First-principles data

LuHCl, O substituting for H in a sheet, 1 in 8 by r²SCAN+rVV10 (remark: doubtful: the moment doesn't fit the electron count, so bands are partly filled on this k-mesh) -> net spin magnetization integrated over the cell 0.556 Bohr magnetons, maximum site-projected spin moment 0.030 Bohr magnetons
Pt2AuSn4 (space group R-3m), substitutional Al impurity at the Sn site (6-fold site), substituted fraction x = 1/16 by PBEsol -> electronic DOS in a window of about ±0.4 eV centered on the Fermi energy 0.340 states/eV per atom
Ti3Se (space group Cmcm) by mBEEF (remark: doubtful: it includes the strain energy of another functional's geometry) -> formation enthalpy -0.63 eV atom⁻¹
ScGe2 (space group C2/c) by r²SCAN+D3(BJ)-ATM -> electronic DOS in a window of about ±0.4 eV centered on the Fermi energy 0.381 states/eV per atom
SrPdP (space group P-6m2) by r²SCAN -> a 4.134 Å, unit-cell edge length c 4.468 Å, ρ_calc 5.650 g cm⁻³, avg. NN distance rNN 2.681 Å, smallest interatomic separation 2.387 Å
Sc5CoGa4 (space group P4/mmm), (110) slab, 6.8 Å thick film by PBEsol -> electronic DOS in a window of about ±0.2 eV centered on the Fermi energy 0.902 states/eV per atom, maximum site-projected spin moment 0.338 Bohr magnetons
BaAsP2 (space group P-1) by r²SCAN -> average electron effective mass 0.44 m_0
Pt3Pd3S11Cl (space group C2/m), pair arrangement: intermediate by rVV10 -> pairwise interaction energy ΔE_int (positive = repulsive) 0.306 eV